Computed values

Within r2SCAN, N_O defect near the interface between amorphous HfO2 and the amorphous InGaZn4O7 beneath it (within a-HfO2, 1.7 Å beyond interface 2, first shell of 3 Hf) (remark: one site in one model; shallow levels aren't counted; includes a wider rearrangement of the stack; a more oxidized form may be more stable) is found to have a most stable charge state over the full EF range of the a-InGaZn4O7 bandgap of 5 e.